Within CCSD(T)//ωB97X-D3(BJ), MgI₂ → MgI + I (gas phase) (remark: not checked against measurements) is found to have a 0 K bond dissociation energy of 3.35 eV.

WCl₅(C₂H₄) → WCl₄(C₂H₄) + Cl (gas phase) was studied in ωB97M-V//ωB97X-D3(BJ) (remark: not checked against measurements; a ground state's spin is unsure), where its 0 K bond dissociation energy equals 2.57 eV.

the gas-phase dissociation CMe4 → tBu + CH3 (parent molecule: neopentane) was studied in PBE0-D3(BJ)//ωB97X-D3(BJ) (remark: not checked against measurements), where its 0 K bond dissociation energy equals 3.47 eV.

the gas-phase dissociation MoPhF5 → MoPhF4 + F was studied in PBE0-D3(BJ)//ωB97X-D3(BJ) (remark: not checked against measurements), where its 0 K bond dissociation energy equals 2.92 eV.

the gas-phase dissociation YCl3(CO) → YCl3 + CO was studied in CCSD(T)//ωB97X-D3(BJ) (remark: not checked against measurements), where its 0 K bond dissociation energy equals 0.61 eV.

PtO₂ → PtO + O (gas phase) was studied in B2GP-PLYP-D3(BJ)//ωB97X-D3(BJ) (remark: not checked against measurements), where its 0 K bond dissociation energy equals 5.37 eV.

the gas-phase dissociation GaMe2(NH3) → GaMe(NH3) + CH3 was studied in r2SCAN-D4//ωB97X-D3(BJ) (remark: not checked against measurements), where its 0 K bond dissociation energy equals 1.66 eV.

Within B2GP-PLYP-D3(BJ)//ωB97X-D3(BJ), the gas-phase dissociation MgEt(OH) → MgEt + OH (remark: not checked against measurements) is found to have a 0 K bond dissociation energy of 4.68 eV.

Within PBE0-D3(BJ)//ωB97X-D3(BJ), the gas-phase dissociation Rh(allyl)(CO)3 → Rh(CO)3 + allyl (remark: not checked against measurements) is found to have a 0 K bond dissociation energy of 2.21 eV.

Within PBE0-D3(BJ)//ωB97X-D3(BJ), the gas-phase dissociation GaH2(NEt2) → GaH2 + NEt2 (remark: not checked against measurements) is found to have a 0 K bond dissociation energy of 3.24 eV.

Within B2GP-PLYP-D3(BJ)//ωB97X-D3(BJ), the gas-phase dissociation BMe(OMe)2 → BMe(OMe) + OCH3 (remark: not checked against measurements) is found to have a 0 K bond dissociation energy of 5.69 eV.

the gas-phase dissociation BCl2(NMe3) → BCl(NMe3) + Cl was studied in ωB97M-V//ωB97X-D3(BJ) (remark: not checked against measurements), where its 0 K bond dissociation energy equals 4.30 eV.

the gas-phase dissociation BCl(NEtMe) → BCl + NEtMe was studied in CCSD(T)//ωB97X-D3(BJ) (remark: not checked against measurements), where its 0 K bond dissociation energy equals 3.55 eV.

Within ωB97M-V//ωB97X-D3(BJ), the gas-phase dissociation cyclopentanone → C5H7O (SMILES O=C1[CH]CCC1) + H (remark: not checked against measurements) is found to have a 0 K bond dissociation energy of 3.86 eV.

Within r2SCAN-D4//ωB97X-D3(BJ), the gas-phase dissociation SnMe3I → SnMe2I + CH3 (remark: not checked against measurements) is found to have a 0 K bond dissociation energy of 2.59 eV.

the gas-phase dissociation SnH3(NHMe) → SnH3 + NHMe was studied in B2GP-PLYP-D3(BJ)//ωB97X-D3(BJ) (remark: not checked against measurements), where its 0 K bond dissociation energy equals 2.82 eV.

Within ωB97M-V//ωB97X-D3(BJ), the gas-phase dissociation Si(OH)(OEt)3 → Si(OH)(OEt)2 + OEt (remark: not checked against measurements; a structure keeps a stray imaginary mode) is found to have a 0 K bond dissociation energy of 5.35 eV.

Within r2SCAN-D4//ωB97X-D3(BJ), WFCl → WF + Cl (gas phase) (remark: not checked against measurements; includes a large, rough spin-orbit shift; a ground state's spin is unsure) is found to have a 0 K bond dissociation energy of 4.48 eV.

Within ωB97M-V//ωB97X-D3(BJ), the gas-phase dissociation SiMe2I → SiMe2 + I (remark: not checked against measurements) is found to have a 0 K bond dissociation energy of 2.16 eV.

Within B2GP-PLYP-D3(BJ)//ωB97X-D3(BJ), NH₂Cl → NHCl + H (gas phase) (remark: not checked against measurements) is found to have a 0 K bond dissociation energy of 3.80 eV.

Within CCSD(T)//ωB97X-D3(BJ), the gas-phase dissociation AcOMe → CH3OC(O)CH2 + H (parent molecule: methyl acetate) (remark: not checked against measurements) is found to have a 0 K bond dissociation energy of 4.20 eV.

CFClI₂ → CClI₂ + F (gas phase) was studied in ωB97M-V//ωB97X-D3(BJ) (remark: not checked against measurements), where its 0 K bond dissociation energy equals 4.37 eV.

the fragmentation of SiCl into silicon and chlorine atoms in the vapor phase was studied in CCSD(T)//ωB97X-D3(BJ) (remark: not checked against measurements), where its 0 K bond dissociation energy equals 4.32 eV.

Within B2GP-PLYP-D3(BJ)//ωB97X-D3(BJ), the gas-phase dissociation Si(O)Me2 → SiMe2 + O (remark: not checked against measurements) is found to have a 0 K bond dissociation energy of 6.61 eV.

the gas-phase dissociation AlMe3(PH3) → AlMe2(PH3) + CH3 was studied in PBE0-D3(BJ)//ωB97X-D3(BJ) (remark: not checked against measurements), where its 0 K bond dissociation energy equals 3.35 eV.

the gas-phase dissociation InF(OH)2 → InF(OH) + OH was studied in ωB97M-V//ωB97X-D3(BJ) (remark: not checked against measurements), where its 0 K bond dissociation energy equals 3.47 eV.

vapor-phase Co(CO)(NO)(N₂) splitting into neutral Co(CO)(NO) and N₂ fragments was studied in B2GP-PLYP-D3(BJ)//ωB97X-D3(BJ) (remark: not checked against measurements), where its 0 K bond dissociation energy equals 0.64 eV.

Within PBE0-D3(BJ)//ωB97X-D3(BJ), the gas-phase dissociation AlMe2(acac) → AlMe2 + acac (acac: acetylacetonato) (remark: not checked against measurements) is found to have a 0 K bond dissociation energy of 5.74 eV.

Within CCSD(T)//ωB97X-D3(BJ), the gas-phase dissociation IrOI2 → IrI2 + O (remark: not checked against measurements; some of this molecule's thresholds have a large triples correction) is found to have a 0 K bond dissociation energy of 4.45 eV.

SbHBr → SbBr + H (gas phase) was studied in r2SCAN-D4//ωB97X-D3(BJ) (remark: not checked against measurements), where its 0 K bond dissociation energy equals 2.47 eV.

vapor-phase CF₃COF splitting into neutral CF₃ and FCO fragments (parent molecule: trifluoroacetyl fluoride) was studied in B2GP-PLYP-D3(BJ)//ωB97X-D3(BJ) (remark: not checked against measurements), where its 0 K bond dissociation energy equals 3.71 eV.

Within B2GP-PLYP-D3(BJ)//ωB97X-D3(BJ), the gas-phase dissociation IrCp(CO)(py) → Ir(CO)(py) + Cp (py: pyridine) (remark: not checked against measurements) is found to have a 0 K bond dissociation energy of 3.30 eV.